1. P1 S1 Ti1 (Immm): HSE06 hybrid DFT electronic DOS in a window of about ±0.2 eV centered on the Fermi energy 0.123 states/eV per atom
2. In4NAs3 (Amm2), on the lattice of In4NP3: r2SCAN meta-GGA electronic DOS in a window of about ±0.2 eV centered on the Fermi energy 0.112 states/eV per atom
3. Fe2 Mn1 Si1 (Fm-3m), sheared by +3.6% between the [110] and [001] axes: v2-sregTM electronic DOS in a window of about ±0.2 eV centered on the Fermi energy 0.973 states/eV per atom, Fermi-surface average of v_F 1.322 10⁵ m/s, spin polarization near the Fermi level 99.03 %, maximum local spin moment 2.413 Bohr magnetons
4. C2 Ge1 P1 Ta4 (P-6m2): HISS electronic DOS in a window of about ±0.2 eV centered on the Fermi energy 0.172 states/eV per atom
5. PtCu (P4/nmm), on the lattice of PtAu: optB88-vdW electronic DOS in a window of about ±0.2 eV centered on the Fermi energy 0.852 states/eV per atom, Fermi-surface average of v_F 4.141 10⁵ m/s
6. Ca2 Cu1 O3 (Immm): SCAN electronic DOS in a window of about ±0.2 eV centered on the Fermi energy 0.116 states/eV per atom
7. Al1 Pd1 Sb1 (F-43m): HSE06 hybrid DFT electronic DOS in a window of about ±0.2 eV centered on the Fermi energy 0.229 states/eV per atom, Fermi-surface average of v_F 9.405 10⁵ m/s
8. As1 Ge1 Ti1 (P4/nmm): MS0 electronic DOS in a window of about ±0.2 eV centered on the Fermi energy 0.372 states/eV per atom
9. Al5 Nb3 (Fmm2): SCAN electronic DOS in a window of about ±0.2 eV centered on the Fermi energy 0.630 states/eV per atom
10. Au1 Ni1 Sn1 (I4/mmm): vdW-DF3-opt1 electronic DOS in a window of about ±0.2 eV centered on the Fermi energy 0.662 states/eV per atom
11. Ti2V2Pt (I4/mmm): WC electronic DOS in a window of about ±0.2 eV centered on the Fermi energy 1.010 states/eV per atom
12. C1 Zn1 Zr2 (P6_3/mmc): r2SCAN meta-GGA electronic DOS in a window of about ±0.2 eV centered on the Fermi energy 0.680 states/eV per atom
13. Nb1 O4 Ti1 (I-4m2): HSE06 hybrid DFT electronic DOS in a window of about ±0.2 eV centered on the Fermi energy 0.138 states/eV per atom, spin polarization near the Fermi level 63.52 %, maximum local spin moment 0.622 Bohr magnetons
14. Bi1 H2 Sr2 (I4/mmm), cell parameters taken from Sr2BiF2: AM05 electronic DOS in a window of about ±0.2 eV centered on the Fermi energy 0.159 states/eV per atom
15. Cu1 Mo3 Rh1 Ti3 (R3): r2SCAN meta-GGA electronic DOS in a window of about ±0.2 eV centered on the Fermi energy 0.762 states/eV per atom
16. rock-salt TiC (Fm-3m), +1% uniaxial strain along [110]: MS-B86bl electronic DOS in a window of about ±0.2 eV centered on the Fermi energy 0.135 states/eV per atom, E(ε) − E(0) 1.209 meV/atom, uniaxial stress (+ tensile, − compressive) 4.244 GPa